DFT results

| crystal | symmetry | case | method | remark | result |
|---|---|---|---|---|---|
| CuAl2 | I4/mcm | P trapped at a vacancy of Al, P next to 2 Cu and 4 Al, including the vacancy's formation, P taken from PH3 with release of H2, removed Al referred to the pure element | r2SCAN+rVV10 on rescaled r2SCAN geometries | not checked against measurements | energy of solution ΔE$_{sol}$ (ZPE not included) 0.41 eV; zero-point-corrected dissolution energy (zero-point term from r²SCAN) 0.22 eV |
| *CH$_{2}$CH decomposition to *CH$_{2}$ + *CH over the Si-terminated (021) facet of ZrSi$_{2}$ (lattice constants c < a < b) | - | - | rev-vdW-DF2 | not checked against measurements | ΔE of reaction with adsorbates at infinite separation -0.15 eV |
| anti-CdI2-type dititanium monoxide | P-3m1 | r2SCAN structure | PBEsol + Boltzmann transport with a constant mean free path | the same calculation in r2SCAN missed its lab check | Hall carrier concentration n$_{H}$ at 295 K (from the magnitude of the mean R$_{H}$) 2.30 ×10²² cm⁻³; Hall mobility μ$_{H}$ at 295 K per nanometer of mean free path 1.68 cm²/Vs |
| alpha-aluminium oxide | - | H-Mg pair (H$_\text{i}$–Mg$_\text{Al}$), charge -1, spin 1/2, about C3 symmetry, nucleus: Al with 6 O at 1.86 to 1.98 Å, 2.77 Å from the atom with the most spin, mean of 3 alike | HSE06 hybrid DFT | this charge is never the stable one; the isotropic part lacks core polarization | principal ²⁷Al hyperfine coupling of smallest magnitude -1.26 MHz; intermediate-magnitude principal value of the ²⁷Al hyperfine tensor -3.28 MHz; ²⁷Al principal hyperfine constant A$_{ii}$ (largest in magnitude) -3.49 MHz |
| initially bare diamond(100), with symmetric dimers (2×1), after adsorbing 11.9 F per nm² | - | reaction F(g) → F(surface), 1.01 nm² cell | r2SCAN+rVV10 | this method missed its lab check on metals; r2SCAN+rVV10's magnetism here may be an artefact | average reaction energy from zero to this coverage -4.73 eV |
| amorphous In-Ga-Zn-O (In:Ga:Zn = 1:1:4) | - | O atom (bonded to 4 Zn; to 3 Zn without the defect; 2.82 Å from the defect) at an O vacancy holding one H (charge -1; as H on metal; the missing O was bonded to 1 In and 3 Zn; nearest metals Zn at 1.6 Å, Zn at 1.8 Å, In at 2.0 Å, Zn at 2.1 Å and Zn at 3.5 Å) | HSE06 on r2SCAN geometries | such values missed their lab check; a learned potential made the glass; it may ionize in a larger cell; metals trap two of the electrons, and in HSE06 such forms are almost never as stable as charge +1 | nuclear quadrupole coupling constant C_Q of ¹⁷O 2.37 MHz |
| the gas-phase dissociation IrH(CO)2 → Ir(CO)2 + H | - | - | r2SCAN-D4//ωB97X-D3(BJ) | not checked against measurements; includes a large, rough spin-orbit shift | bond dissociation energy (BDE) at 0 K 2.91 eV |
| gas-phase reaction Ru(tBu-amd)2(CO)2 → Ru(tBu-amd)(CO)2 + tBu-amd | - | tBu-amd: N,N'-di-tert-butylacetamidinato | a collision-limit estimate on PBE0-D3(BJ) | not checked against measurements | log10 of an upper bound on the high-pressure rate constant in s⁻¹ at 200 °C -9.3; log10 of an upper bound on the high-pressure rate constant in s⁻¹ at 300 °C -3.5; log10 of an upper bound on the high-pressure rate constant in s⁻¹ at 400 °C 0.5 |
| polar orthorhombic (Pca21) HfO$_{2}$ with Ga on 12.5% of the cation sites and Nb on 12.5% of the cation sites | - | stress-free, one quasi-random Hf24Ga4Nb4O64 cell | r2SCAN+rVV10 | not checked against measurements | a-axis lattice parameter 5.257 angstrom; lattice parameter b 4.961 angstrom; cell parameter c 5.011 angstrom |
| reaction Rh(CH2CHCH2)(CO)2(g) + 6 HCOOH(g) → Rh(s) + 11 CO(g) + 11/2 H2(g) + 3 H2O(g) | - | - | ωB97M-V with measured sublimation enthalpies | this method missed its lab check | enthalpy of reaction at 298 K 5.57 eV |
| AlN (wurtzite), Gd content 8.33% of cation sites | - | (0001) film at +1% biaxial strain, one quasi-random Al44Gd4N48 cell | DFT-LDA | not checked against measurements | c-axis longitudinal speed of sound under open-circuit conditions 9.25 km s⁻¹ |
| protolytic equilibrium [WO$_{2}$(C$_{2}$H$_{4}$NO$_{2}$)(OH)(H$_{2}$O)] ⇌ [WO$_{2}$(C$_{2}$H$_{4}$NO$_{2}$)(OH)$_{2}$]⁻ + H⁺ in aqueous medium | - | ligand, in any protonation state: glycinate | DLPNO-CCSD(T)/CBS//B3LYP-D4 plus ωB97M-V/SMD solvation with no outer waters and a literature proton hydration energy | the same calculation in ωB97M-V/SMD missed its lab check; the method's mean absolute error on like measurements is 4.4 log units | ionisation constant pKa at 25 °C 3.7 |
| SiFI$_{2}$(ads) → SiFI(ads) + I(ads) on Si-terminated NbSi$_{2}$(10-12) | - | - | rev-vdW-DF2 | not checked against measurements | ΔE of reaction with adsorbates at infinite separation -0.45 eV |
| otherwise H-covered Si(001)-2×1 | - | reaction SiHCl(g) → SiHCl* (addition to dangling bonds; the Si atom bridges the two sites) at the two atoms of one dimer (bare Ge and bare Ge), 2.36 nm² cell | HSE06-D3(BJ)//r2SCAN+rVV10 | not checked against measurements; one of the step's bonds has already formed | adsorption energy before reaction (negative if bound) -2.07 eV |
| aqueous-phase [MoO(HO$_{2}$)(O$_{2}$)$_{2}$(H$_{2}$O)]− | - | roughly pentagonal bipyramidal, singlet, ligand bound by 5 O, protonated at O; ligand, in any protonation state: peroxide | B3LYP-D4/C-PCM with no outer waters | - | harmonic frequency of the highest-energy normal mode 3842 cm^-1 |
| single Au atom on freestanding 1H-MoSe$_{2}$ monolayer with one Se vacancy in the top Se layer | - | where it lands from below | r2SCAN+rVV10 | this method missed its lab check | signed height from the midplane of the layer, positive above -3.73 angstrom |
| bare W(110) surface | - | Cl atom (bonded to 3 W of the surface; one of 3 alike) of reacted MoCl5 (split into Cl2Mo (on W) and 3 × Cl (on W)), coverage 0.88 per nm² | r2SCAN+rVV10 | other products may be lower | min. Cl-W bond length (to surface) 2.48 angstrom; longest Cl–W bond length to the surface 2.61 angstrom; height relative to the topmost heavy atom of the surface before adsorption 1.9 angstrom |
| CH3N(CH2)NH2 adsorbed on Mo(110) | - | - | rev-vdW-DF2 | - | shortest C-Mo distance (adsorbate C, surface Mo) 2.34 angstrom; shortest N-Mo distance (adsorbate N, surface Mo) 2.24 angstrom; longest C-N bond length in the adsorbate 1.50 angstrom; d_N–N of the adsorbed species 1.45 angstrom |
| amorphous SiO$_{2}$ with 4.1×10¹⁴ OH/cm² | - | bis(2,4-dimethylpentadienyl)ruthenium adsorbed on a full inhibitor layer of bis(dimethylamino)dimethylsilane (bound by SiMe2(NMe2)2 + H* → SiC4H12N* + C2H7N; 2.1 per nm²), 1.45 nm² cell | rev-vdW-DF2//r2SCAN+rVV10 | not checked against measurements; one patch of a glass that a learned potential made; the slab has a lower form | adsorption energy for molecular (undissociated) adsorption, negative if favourable -0.82 eV |
| dissociation of adsorbed SiN into adsorbed N and Si on the Ni-terminated δ-Ni$_{2}$Si(100) surface (lattice parameters b < a < c) | - | - | harmonic transition-state theory on rev-vdW-DF2 | this method missed its lab check on barriers | lg(k$_{fwd}$/s⁻¹) at 200 °C 2.8; lg(k$_{fwd}$/s⁻¹) at 300 °C 4.6; lg(k$_{fwd}$/s⁻¹) at 400 °C 5.8 |
| a-InGaZnO$_{4}$ (low density, 4.75 g/cc) | - | Zn atom (neighbours O at 1.85, 1.88 and 1.89 Å; nearest metal Zn at 2.73 Å; 2.55 Å from the defect) at an O vacancy holding two H (charge +1; as H2; the missing O was bonded to 1 Ga and 2 Zn; nearest metals Ga at 1.8 Å, Zn at 2.6 Å, Zn at 2.8 Å, In at 3.1 Å and Ga at 3.7 Å) | LAK on r2SCAN geometries | a learned potential made the glass; the structure isn't a minimum in HSE06; this form is never the stable one in HSE06 | l = 0 component of the spin population in the atom's PAW augmentation sphere -0.002 electrons; p spin population ρ$_{p}$ inside the atom's PAW sphere 0.002 electrons; on-site d spin population (PAW sphere) 0.009 electrons |
| Ga–As bond cleavage in Ga(OH)$_{2}$(H$_{2}$O)-AsH$_{2}$ (a cluster model of GaAs) by H$_{3}$PO$_{4}$ in aqueous solution | - | 4 further explicit waters, etchant at 1 mol/L, a path on which the metal first binds the new group | ωB97M-V/SMD//B3LYP-D4 | this method missed its lab check; includes the metal's uptake of water; the metal may hold too few waters | G$_{rel}$ of the product complex (25 °C, reference: infinitely separated reactants) -12.5 kJ/mol |
| cubic Zr$_{3}$Au$_{2}$Al | Fd-3m | r2SCAN structure | HSE06 + Boltzmann transport with a constant mean free path | not checked against measurements | transverse orbital magnetoresistance ratio averaged over three axes for field times mean free path of 100 T nm 6.8 %; transverse orbital magnetoresistance ratio averaged over three axes for field times mean free path of 1000 T nm 130 %; longitudinal orbital MR (three-axis average, field × mean free path = 100 T nm) 4.4 %; longitudinal orbital MR (three-axis average, field × mean free path = 1000 T nm) 51 % |
| gaseous WOI2 | - | name: diiodooxotungsten | binary-encounter-Bethe (BEB) theory on Hartree-Fock orbitals with an ωB97M-V threshold | not checked against measurements; its ionization threshold is unsure; Hartree-Fock's electronic state may differ from DFT's | total electron-impact ionization cross section at 10 eV 0.171 Å²; total electron-impact ionization cross section at 12 eV 1.00 Å²; total electron-impact ionization cross section at 15 eV 3.55 Å²; total electron-impact ionization cross section at 20 eV 7.40 Å²; total electron-impact ionization cross section at 30 eV 11.9 Å²; total electron-impact ionization cross section at 50 eV 14.8 Å² |